{"formula": "electron-impact dissociative attachment of CuF(OH) gas forming Cu(OH) and F⁻", "xc": "ωB97M-V//ωB97X-D3(BJ)", "remark": "not checked against measurements; the double hybrid and the other functionals disagree", "thermochemical threshold at 0 K [eV]": 0.53}
{"formula": "cubic BAs", "case": "H interstitial (H_i), neutral, 1 unpaired electron", "xc": "HSE06", "remark": "from a small supercell, whose images affect the defect strongly; rough, as an atom is too loosely held to be harmonic", "H–B stretching force constant for the nearest B atom [eV/Å²]": 14.9, "H–As stretching force constant for the nearest As atom [eV/Å²]": 3.1, "radial force constant k_r between H and each of the 2nd to 4th closest neighbouring As atoms [eV/Å²]": 1.4}
{"formula": "initially bare Cu(110), after adsorbing 5.6 S per nm²", "case": "removal of one surface atom as Cu(g), 0.72 nm² cell", "xc": "rev-vdW-DF2//r2SCAN+rVV10", "remark": "not checked against measurements; an upper bound", "energy required for removal at the least strongly held site found, any ligands being taken from the surface [eV]": 3.72}
{"formula": "wurtzite-structured GaN(0001) thin film with nitrogen-terminated MoN(0001) top and bottom electrodes shorted together", "case": "8 cation planes thick, NiAs-type MoN strained to fit the film, abrupt single-domain model", "xc": "self-consistent HSE06 on r2SCAN+rVV10 geometries", "remark": "the same calculation in HSE06 missed its lab check; an electrode reconstructed; carriers spilled into the film in r2SCAN+rVV10, so barriers and fields reflect a pinned band edge, not the interface; in GaN, electron barriers came out too high and hole barriers too low; a hybrid is unreliable in the metal", "n-type SBH (polarization away from the interface) [eV]": -0.43, "n-type Schottky barrier with polarisation pointing towards the interface [eV]": 2.19, "hole injection barrier at the electrode from which the polarization points away [eV]": 3.63, "hole barrier height for polarization directed toward the interface [eV]": 1.01}
{"formula": "bare Ru(0001) versus amorphous SiO2 with 4.1 OH per nm²", "case": "initial uptake of (ethylcyclopentadienyl)(pyrrolyl)ruthenium after the inhibitor bis(dimethylamino)dimethylsilane (100 Pa; a layer with a one-molecule gap in each cell wherever it stays), precursor at 10 Pa", "xc": "transition-state theory on r2SCAN+rVV10 (no better than guessing on published processes)", "remark": "this method missed its lab check on sticking probabilities; first steps on ideal surfaces, not a film's selectivity; one patch of a glass that a learned potential made; the limits are for a further step that takes 1 s or no time; the slab has a lower form; this approach missed its lab check on selectivity; uptake on Ru(0001) is rough; uptake on SiO2 is rough", "lower bound on the orders of magnitude by which uptake is faster on Ru(0001) than on SiO2 at 250 °C": 8.5, "upper limit of the common logarithm of the uptake rate on Ru(0001) divided by that on SiO2, 250 °C": 11.5}
{"formula": "amorphous InGaZnO_x (In/Ga/Zn molar ratio 1/1/4)", "case": "O atom (bonded to 1 Ga and 3 Zn; 2.97 Å from the defect) at an O vacancy holding one H (charge -1; as H on metal; the missing O was bonded to 2 Ga and 1 Zn; nearest metals Ga at 1.8 Å, Zn at 1.9 Å, Ga at 2.7 Å, Ga at 3.1 Å and Ga at 3.4 Å)", "xc": "r2SCAN", "remark": "not checked against measurements; a learned potential made the glass; it may ionize in a larger cell; metals trap two of the electrons, and in HSE06 such forms are almost never as stable as charge +1; without the cell's charged background, about 0.2 eV higher per unit of positive charge; with the core hole its sign may differ", "initial-state ΔBE(O 1s) vs. the O mean in the defect-free film [eV]": -0.14, "initial-state oxygen 1s core-electron binding energy minus that of the same atom without the defect [eV]": -0.05}
{"formula": "a free-standing (001) film of 6 cation layers cut from brookite (Pbca) TiO2", "case": "indexed on a 9.2 × 5.4 × 5.1 Å cell, with 5 HF taken up on each face per 50 Å² cell", "xc": "LDA on r2SCAN+rVV10 geometries", "remark": "not checked against measurements; some molecules are loosely bound and turn easily; sensitive to the arrangement of H", "absolute electrostatic potential energy difference between the vacuum regions on either side of the slab [eV]": 0.00}
{"formula": "otherwise H-covered Si(001)-2×1", "case": "band of the scissor of SiH2 bonded to Cl and Ge (one mode per cell) at the reacting site after the step SiH2Cl2(g) → SiH2Cl* + Cl* (at neighbouring atoms of two dimers in one row (bare Ge and bare Ge)), 2.4 nm² cell", "xc": "r2SCAN+rVV10", "remark": "the product may have lower forms", "band position (harmonic approximation) [cm^-1]": 921, "harmonic wavenumber with deuterium substituted for hydrogen [cm^-1]": 666}
{"formula": "HF/β-Si3N4(10-10) (2.3 molecules nm⁻² adsorbed on the clean surface)", "case": "1.32 nm² cell", "xc": "r2SCAN+rVV10", "remark": "a rebuilt layer, which a real surface needn't reach", "average Bader charge on added F atoms coordinated to 1 Si [e]": -0.87, "mean F-Si bond length for added F bonded to 1 Si [Å]": 1.582}
{"formula": "hexagonal Ta3AlC2", "sg": "P63/mmc", "case": "r2SCAN structure", "xc": "r2SCAN+SOC + Boltzmann transport with a constant mean free path", "remark": "the same calculation in r2SCAN missed its lab check", "weak-field ordinary Hall coefficient at 295 K with the magnetic field along the a axis [×10⁻¹⁰ m³/C]": 16.1, "ordinary Hall coefficient R_0 in the low-field limit (T = 295 K, H ∥ c, negative for electrons) [×10⁻¹⁰ m³/C]": -117, "ordinary ⟨R_H⟩ (295 K, B → 0, orientation average) [×10⁻¹⁰ m³/C]": -28.1}
{"formula": "the reaction Co(CO)3(NO)(g) → Co(s) + 3 CO(g) + NO(g)", "xc": "rev-vdW-DF2", "remark": "this method missed its lab check, putting depositions too far uphill", "electronic energy change of the reaction, ΔE [eV]": 3.87, "thermodynamic driving force as ΔG of reaction at 200 °C, each gas at 1 bar [eV]": 1.66, "thermodynamic driving force as ΔG of reaction at 300 °C, each gas at 1 bar [eV]": 1.24, "thermodynamic driving force as ΔG of reaction at 400 °C, each gas at 1 bar [eV]": 0.83}
{"formula": "cation-codoped polar orthorhombic ZrO2 containing Y (12.5% of cation sites) and Mo (6.25% of cation sites)", "case": "stress-free, one quasi-random Zr26Y4Mo2O64 cell", "xc": "LDA", "remark": "not checked against measurements", "a [Å]": 5.240, "unit-cell edge b [Å]": 5.044, "c lattice parameter [Å]": 5.056}
{"formula": "gaseous Ti(NMe2)2⁺", "case": "doublet, cation of: bis(dimethylamido)titanium", "xc": "ωB97X-D3(BJ)", "Hirshfeld charge of the titanium atom [e]": 0.80, "Hirshfeld charge per dimethylamido ligand [e]": 0.10, "Hirshfeld spin population on the Ti atom": 1.02, "spin population per NMe2 group (Hirshfeld)": -0.01}
{"formula": "H interstitial defect in amorphous Ga2O3", "case": "180-atom sample no. 8", "xc": "HISS + transition-state theory with r2SCAN prefactors", "remark": "a learned potential made the glass; the activation energy is too high, to judge by measurements; the highest saddle's energy is only estimated", "defect diffusivity at 100 °C in charge state +1, as log10(D in cm²/s)": -19.4, "defect diffusivity at 200 °C in charge state +1, as log10(D in cm²/s)": -15.8, "defect diffusivity at 300 °C in charge state +1, as log10(D in cm²/s)": -13.4, "defect diffusivity at 400 °C in charge state +1, as log10(D in cm²/s)": -11.6}
{"formula": "fluorinated (-111) surface of monoclinic HfO2 with 18.3 F atoms per nm²", "case": "reaction Hf(hfac)* + 3 F* → Hf vacancy + HfF3(hfac)(g) at a top Hf atom (originally bonded to already come out onto the surface, 6.3 Å from its site, and has 6 F), in a rebuilt form of the surface, 1.31 nm² cell", "xc": "r2SCAN+rVV10", "remark": "not checked against measurements; the surface has many rebuilt forms, and lower ones may exist; the surface is metastable, as it has a lower form", "desorption energy of the volatile etch product [eV]": 3.23}
{"formula": "loss of one Cl atom from adsorbed SiHCl2 to the surface, forming SiHCl* and Cl*, on Si-terminated Mo3Si(110)", "xc": "rev-vdW-DF2", "Si-Cl separation at the saddle point for the dissociating bond [Å]": 2.57, "imaginary frequency of the transition state (magnitude, rigid slab) [cm^-1]": 76, "net Bader charge of the adsorbate at the transition state [e]": -0.71, "zero-point energy correction to the forward activation energy [eV]": -0.02}